{"compound": "SrAu2SnS4", "space_group": "I222", "method": "r2SCAN+rVV10 and r2SCAN", "remark": "signs depend on the cell's orientation", "e14 [C/m2]": -0.34, "e25 [C/m2]": -0.09, "e36 [C/m2]": -0.84}
{"compound": "Ti3Cu4", "space_group": "I4/mmm", "system": "XPS Cu 2p signal, reference: copper, in space group 225", "method": "r²SCAN", "XPS binding energy referenced to E_F [eV]": 933.32, "BE shift [eV]": 0.62, "initial-state core-level shift [eV]": 0.79, "relaxation contribution to the binding energy shift [eV]": -0.17}
{"compound": "bismuth silicon oxide", "space_group": "I23", "method": "r²SCAN", "ε_s": 51.4, "experiment": "static permittivity 56 (dc)"}
{"compound": "Mg2(BO3)F", "space_group": "Pnma", "method": "r²SCAN", "ε_s": 7.2}
{"compound": "CaLaAsS", "space_group": "R3m", "method": "r2SCAN and r2SCAN+rVV10", "high-frequency dielectric constant": 8.05, "ionic contribution to the dielectric constant": 11.6, "refraction index": 2.84, "birefringence Δn": 0.213, "optical reflectivity at photon energies below E_g": 0.229, "electronic part of the polarisability (α_el) [Å³ per formula unit]": 17.8}
{"compound": "Sr3BCNCl2", "space_group": "Pnma", "system": "at 300 K", "method": "r²SCAN", "50% thermal conductivity accumulation frequency at 100 nm grain size [cm^-1]": 71, "90% thermal conductivity accumulation frequency at 100 nm grain size [cm^-1]": 211}
{"compound": "Tb3Mn2C6", "space_group": "P63/m", "method": "r²SCAN", "slope of ω(P) for the highest-energy phonon [cm-1/GPa]": 6.8, "mode Grüneisen parameter of the highest-frequency phonon": 0.70, "smallest Gruneisen parameter of phonon modes at 50 cm-1 and above": 0.38, "B_0 [GPa]": 142}
{"compound": "Ba2SnSbP", "space_group": "P2_1/m", "method": "HSE06 + spin-orbit coupling", "S_undoped(300 K) [uV/K]": -230, "S_undoped(600 K) [uV/K]": -143, "S_undoped(900 K) [uV/K]": -120}
{"compound": "SnTaF7", "space_group": "P2_1/m", "method": "r2SCAN+rVV10", "remark": "has imaginary modes", "most negative vibrational frequency of the lattice [cm^-1]": -38, "largest phonon frequency in the Brillouin zone [cm^-1]": 684, "frequency of the uppermost LO branch as q → 0 [cm^-1]": 684}
{"compound": "Sc2GeS4", "space_group": "Pnma", "method": "r²SCAN", "remark": "without LO-TO splitting", "ω_max(Γ) [cm^-1]": 376}
{"compound": "CaRh2O4", "space_group": "Pnma", "system": "p-type carriers", "method": "r2SCAN + spin-orbit coupling", "remark": "The undoped crystal's own electrons and holes change the coefficient by 10 μV/K or more up to 10¹⁹ per cm³ at 900 K, and the second set's often at heavier doping and lower temperature too. Those values, of which some even have their sign reversed, hang on the gap, and on giving electrons and holes the same relaxation time. r2SCAN usually makes a gap too narrow. HSE06 gives these bands a gap of 2.76 eV; The holes are so heavy that they may hop rather than move in bands, which the calculation assumes", "max. power factor/τ (T = 300 K) [×10¹⁰ W/(m K² s)]": 8.0, "max. power factor/τ (T = 600 K) [×10¹⁰ W/(m K² s)]": 10, "max. power factor/τ (T = 900 K) [×10¹⁰ W/(m K² s)]": 9.0}
{"compound": "A15 Mo3Ge", "system": "temperature: 600 K", "method": "r²SCAN", "remark": "metallic, and in good metals electrons carry most of the heat; by r2SCAN, their part is 48 W/(m K) at 300 K; the lattice part leaves out scattering by electrons, so may be too high", "κ_L [W/(m K)]": 15, "lattice contribution to thermal conductivity in the isotopically pure limit [W/(m K)]": 17, "lattice thermal conductivity including grain-boundary scattering (100 nm grains) [W/(m K)]": 11, "lattice thermal diffusivity (D_lat) [mm²/s]": 5.4, "heat capacity at constant volume (C_v) [MJ/(m³ K)]": 2.70, "heat-capacity-weighted anharmonic phonon linewidth as a percentage of frequency": 0.50}